- LiGaO2 [Pna21], (010) surface, atoms: as cut, against: ZnO: band alignment (HSE06, as a correction to r2SCAN) barrier height for electron injection from ZnO (HSE06) 2.33 eV, HSE06 valence band offset (hole barrier) from ZnO 0.23 eV, lower of the HSE06 electron and hole injection barriers from ZnO 0.23 eV